Calculated properties

Within r2SCAN+rVV10, a shorted capacitor of polar (Pca21) ZrO2 (001) between Ru(0001) electrodes (8 cation planes thick, hcp Ru strained to fit the film, abrupt single-domain model, polarization counted from cubic fluorite, polarized from bottom to top, with one O moved from the film's outermost layer into the electrode at the bottom interface, one per 80 Å², neutral cell) (remark: this method missed its lab check; the electrode is strained by up to 5.5%) is found to have a film-to-electrode O transfer energy ΔE of 3.80 eV. Within DFT (PBEsol), the band of the skeletal bend at CH bonded to two C and Hf (the lower in wavenumber of 2 such; 2 modes per cell) at the reacting site after the step N-H* + HfCp(NMe2)3 → N-Hf(C5H5)(NMe2)2* + HNMe2 on (0001) surface of β-Si$_3$N$_4$ bearing 6.0 NH$_2$ and 6.0 NH per square nanometer (A$_{cell}$ = 1.5 nm²) (remark: not checked against measurements; the product may have lower forms; rough, from few k-points) is found to have an IR intensity per cell summed over both in-plane directions of 50 km/mol. CH$_3$CH$_2$OH* → CH$_2$CH$_2$OH* + H* on Ru(0001) precovered with 2.9 PF$_3$/nm² (lateral cell area: 1.02 nm²) was studied in harmonic transition-state theory on rev-vdW-DF2 (remark: this method missed its lab check on clean surfaces' barriers), where its log10 of the forward rate coefficient in s⁻¹ at 200 °C equals 7.2, its log10 of the forward rate coefficient in s⁻¹ at 300 °C equals 8.1, its log10 of the forward rate coefficient in s⁻¹ at 400 °C equals 8.7 and its log10 of the reverse reaction rate per site in s⁻¹ at unit coverages and 300 °C equals 6.3. An In atom (bonded to 5 O and 1 H; to 6 O without the defect; 2.03 Å from the defect) at an O vacancy holding two H (charge +2; as one H on metal and a hydroxyl; the missing O was bonded to 3 In and 1 Zn; nearest metals In at 2.1 Å, In at 2.1 Å, Zn at 2.5 Å, In at 2.6 Å and Zn at 3.2 Å) in non-crystalline In–Ga–Zn oxide with [In]:[Ga]:[Zn] = 2:1:3 was studied in r2SCAN meta-GGA (remark: such values missed their lab check, which had only other elements; a learned potential made the glass), where its ¹¹⁵In NMR quadrupolar coupling parameter C_Q equals 76 MHz and its EFG asymmetry parameter η equals 0.79. A C atom (in C5O5W; bonded to O and W; one of 2 alike) of reacted W(CO)6 (split into C5O5W (on Pd) and CO (on Pd)) on adsorbate-free Pd(111) (coverage = 0.95/nm2) was studied in PBEsol ΔSCF on r2SCAN+rVV10 geometries (remark: its lab check passed, but had no case like this; other products may be lower), where its C 1s binding energy (referenced to the Fermi level, calibrated to one measured line) equals 285.68 eV. The etch step (*Si)(*SiF)2SiF + Cl(g) → (*Si)(*SiF)SiClF + *SiF• (Cl• breaking the Si-Si chain bond) on Si(110), with one F on each top Si atom (1.25 nm² cell) was studied in HSE06-D3(BJ)//r2SCAN+rVV10 (remark: this method missed its lab check on barriers; a barrierless path may exist; a lower path may exist; any barrier to the etchant's arrival is left out; other bonds change too; semilocal DFT tends to lower or remove radicals' barriers; the saddle covers only a later part of the step; the saddle covers only part of the step; the saddle may be that of another motion), where its back-reaction barrier equals 1.25 eV. Within r2SCAN meta-GGA, a Zn atom (with a share of the trapped electrons; neighbours O at 2.01, 2.04 and 2.05 Å; nearest metal Ga at 2.46 Å; 1.75 Å from the defect) at an O vacancy holding one H (charge -1; as H on metal; the missing O was bonded to 1 Ga and 3 Zn; nearest metals Ga at 1.6 Å, Zn at 1.7 Å, Zn at 2.1 Å, Zn at 2.2 Å and Zn at 3.0 Å) in a-Ga-Zn-O (cation ratio Ga:Zn = 1:5) (remark: not checked against measurements; a learned potential made the glass; it may ionize in a larger cell; metals trap two of the electrons, and in HSE06 such forms are almost never as stable as charge +1; without the cell's charged background, about 0.2 eV higher per unit of positive charge; with the core hole its sign may differ) is found to have an initial-state contribution to the Zn 1s binding energy shift from the average over Zn atoms in the defect-free film of 0.29 eV and an initial-state Zn 1s core-level binding energy shift relative to the same atom in the defect-free structure of 0.31 eV. The $\mathrm{V_{Ga}}$-$\mathrm{Si_{Ga}}$ complex in wurtzite gallium(III) nitride (#186) (μ$_{tot}$(q = 0) = 2 μB, μ$_{tot}$(q = -1) = 1 μB) was studied in r2SCAN meta-GGA (remark: the spin is unsure; this method missed its lab check), where its (0/-) charge transition level above the VBM equals 1.01 eV and its (0/-) charge transition level below the CBM equals 1.35 eV. Si dangling bond back-bonded to two Si and one O near the HfO$_2$/Si(001) interface (0.6 Å into the Si from interface 2, the lower (001) face of Si against HfO2, total charge 0, reaction: Si• + H2O → Si-OH + H) was studied in r2SCAN+rVV10 (remark: one path at one site in one model; the released atom ends up bonded, not free; more than one step, with one saddle converged; not checked against measurements), where its back-reaction barrier, E$_b$,rev equals 1.30 eV. An In atom (neighbours O at 2.04, 2.06, 2.20, 2.25, 2.43 and 2.45 Å; nearest metal Zn at 2.94 Å; 5.48 Å from the defect) at an O vacancy with one H 4.0 Å away (charge 0; as H on metal; the missing O was bonded to 3 In and 1 Ga; the metals nearest to the vacant site are In at 1.8 Å, In at 1.9 Å, In at 2.5 Å, In at 3.3 Å and In at 3.4 Å) in non-crystalline In–Ga–Zn oxide with [In]:[Ga]:[Zn] = 4:1:1 was studied in r2SCAN meta-GGA (remark: not checked against measurements; a learned potential made the glass; it may ionize in a larger cell; this method's Ga and In couplings were 30 to 70% too small in two measured radicals; the isotropic part lacks core polarization; this form is never the stable one in HSE06), where its ¹¹⁵In hyperfine tensor average (A$_{xx}$ + A$_{yy}$ + A$_{zz}$)/3 equals 58.5 MHz, its ¹¹⁵In A-tensor principal value (smallest by absolute value) equals 56.7 MHz, its ¹¹⁵In hyperfine interaction along the principal axis of second-strongest coupling equals 57.1 MHz and its ¹¹⁵In hyperfine coupling tensor principal component (largest in magnitude) equals 61.7 MHz. An O atom (bonded to 2 In and 2 Ga; 3.02 Å from the defect) at an O vacancy (charge +2; the missing O was bonded to 1 In and 2 Ga; nearest metals Ga at 1.8 Å, In at 2.1 Å, Ga at 2.6 Å, Ga at 3.2 Å and In at 3.3 Å) in amorphous In-Ga oxide (In:Ga = 1:2) was studied in r2SCAN meta-GGA (remark: not checked against measurements; a learned potential made the glass; includes a lasting rearrangement of the glass; without the cell's charged background, about 0.2 eV higher per unit of positive charge; with the core hole its sign may differ), where its initial-state contribution to the O 1s binding energy shift from the average over O atoms in the defect-free film equals 0.16 eV and its initial-state O 1s core-level binding energy shift relative to the same atom in the defect-free structure equals 0.34 eV. Within ωB97M-V/SMD//B3LYP-D4 with 12 explicit outer waters plus a DLPNO-CCSD(T) correction found without them, the aqueous-phase conversion of [TaO(C$_6$H$_4$O$_2$)(OH)$_2$(H$_2$O)]⁻ to [TaO(C$_6$H$_4$O$_2$)(OH)$_3$]²⁻ with release of H⁺ (ligand, in any protonation state: catecholate) (remark: the same calculation in ωB97M-V/SMD missed its lab check; the method's mean absolute error on like measurements is 1.9 log units) is found to have a pKa value at 25 °C of 8.2. Within DFT (PBEsol), one Ta adatom at the triangular-microfaceted B step of the Ir(111) surface (remark: the same calculation in r2SCAN+rVV10 missed its lab check on metal adatoms) is found to have an adatom binding energy at the foot of the step, relative to the free atom (negative if bound) of -9.949 eV. Within r2SCAN meta-GGA, F migration by the interstitial mechanism in Ta5N6 (P63/mcm) (at the highest saddle for diffusion in three dimensions, F next to 2 Ta and 4 N, host Ta displaced off the lattice sites) (remark: the real crystal is probably full of vacancies, unlike this ideal one) is found to have a ħω_min of the three F normal modes (frozen host) of 41 meV, a second-lowest of the three local vibrational mode energies of F (host atoms fixed) of 52 meV and a highest of the three localised-mode energies of fluorine (frozen host) of 75 meV. Within PBEsol on r2SCAN geometries, vacancy-mediated migration of Sc in tantalum mononitride (#187) (replacing tantalum, with a tantalum-site vacancy as its partner) (remark: not checked against measurements) is found to have a vacancy–solute binding energy, positive for attraction of 0.53 eV. gaseous TeO2Br (name: bromodioxotellurium) was studied in G0W0@ωB97X-D3(BJ)//ωB97X-D3(BJ) (remark: not checked against measurements), where its binding energy of occupied level 1 counted down from the HOMO, degenerate levels counted once equals 11.0 eV, its binding energy of occupied level 2 counted down from the HOMO, degenerate levels counted once equals 11.0 eV, its binding energy of occupied level 3 counted down from the HOMO, degenerate levels counted once equals 11.4 eV, its binding energy of occupied level 4 counted down from the HOMO, degenerate levels counted once equals 11.6 eV, its binding energy of occupied level 5 counted down from the HOMO, degenerate levels counted once equals 11.8 eV and its binding energy of occupied level 6 counted down from the HOMO, degenerate levels counted once equals 12.0 eV. A Zn atom (neighbours O at 1.86, 1.92, 2.05 and 2.28 Å; nearest metal Ga at 2.73 Å; 1.53 Å from the defect) at an O vacancy (charge +2; the missing O was bonded to 2 Ga and 1 Zn; nearest metals Zn at 1.5 Å, Ga at 2.1 Å, Ga at 2.9 Å, Zn at 3.1 Å and Ga at 3.3 Å) in a-Ga-Zn-O (cation ratio Ga:Zn = 1:1) was studied in r2SCAN ΔSCF (remark: not checked against measurements; a learned potential made the glass; includes a lasting rearrangement of the glass; without the cell's charged background, about 0.2 eV higher per unit of positive charge), where its Zn 2p XPS binding energy shift vs. the mean over Zn atoms in the defect-free film equals 0.56 eV. Interstitial Al in α-Al2O3 (R-3c) (charge -1, C1 symmetry, atom: the defect's Al, with 3 O and 2 Al as neighbours) was studied in HSE06 at r2SCAN's lattice (remark: the structure may be metastable in r2SCAN), where its highest local vibrational mode (LVM) frequency with only this atom allowed to move equals 528 cm-1. Within r2SCAN ΔSCF on r2SCAN+rVV10 geometries, a surface Ti atom (bonded to 8 Si, and to N of the adsorbate; 0.2 Å above the adsorbate-free surface's top heavy atom) beside intact adsorbed Zr(NMe2)4 on clean C54-TiSi$_2$(001) (coverage = 0.64/nm2) (remark: its lab check passed, but had no case like this; the thin slab distorts; the surface is metastable, as it has a lower form; a bond of the surface opens) is found to have a binding energy offset of the titanium 2p3/2 photoemission peak from the substrate's own peak of 0.70 eV, an initial-state contribution to the Ti 2p3/2 core-level shift relative to the substrate peak of 1.00 eV and a Ti 2p3/2 core-level shift from the substrate line (final-state part only) of -0.30 eV. An O atom (bonded to 3 In; 2.74 Å from the defect) at an O vacancy holding two H (charge +2; as one H on metal and a hydroxyl; the missing O was bonded to 2 In and 1 Ga; nearest metals Ga at 1.9 Å, In at 2.2 Å, In at 2.2 Å, In at 3.4 Å and In at 3.7 Å) in amorphous In-Ga oxide (In:Ga = 2:1) was studied in r2SCAN meta-GGA (remark: not checked against measurements; a learned potential made the glass; without the cell's charged background, about 0.2 eV higher per unit of positive charge; with the core hole its sign may differ), where its initial-state contribution to the O 1s binding energy shift from the average over O atoms in the defect-free film equals -0.12 eV and its initial-state O 1s core-level binding energy shift relative to the same atom in the defect-free structure equals 0.16 eV. Within optB86b-vdW on r2SCAN geometries, $\mathrm{Ni_{Nb}}$ in Nb$_4$N$_3$ (#139) (most favorable crystallographically distinct site) (remark: not checked against measurements) is found to have a Ni impurity formation energy, referenced to bulk Ni and bulk Nb of 2.56 eV. the reaction HfNF2* → HfNF* + F* on Hf/N-terminated HfN(100) was studied in r2SCAN+rVV10//rev-vdW-DF2 (remark: the same calculation in rev-vdW-DF2 missed its lab check), where its activation energy (E$_a$) relative to the adsorbed reactant state equals 1.15 eV. Within HSE06 on r2SCAN geometries, an O atom (of a hydroxyl; neighbours Ga at 1.91 Å (which has 4 O), Ga at 2.12 Å (5 O); H at 0.967 Å; 0.97 Å from the defect) at interstitial H (charge -1; as a hydroxyl; nearest metals Ga at 2.6 Å, Ga at 2.7 Å, In at 2.9 Å, Ga at 3.0 Å and Ga at 3.4 Å) in amorphous-phase InGaZnO$_4$ (remark: such values missed their lab check; a learned potential made the glass; metals trap two of the electrons, and in HSE06 such forms are almost never as stable as charge +1; includes a lasting rearrangement of the glass) is found to have a ¹⁷O C_Q of -6.96 MHz and an EFG asymmetry parameter η of 0.68. polar orthorhombic (Pca21) HfO2 with Ba on 3.12% of the cation sites and Ta on 6.25% of the cation sites (stress-free, one quasi-random Hf29Ta2BaO64 cell, lowest unconstrained path found for polarization reversal in 32 formula units) was studied in r2SCAN+rVV10, where its V/N$_{cation}$ at the transition state equals 33.47 Å³ and its calculated VBM–CBM gap (at the transition state) equals 4.0 eV.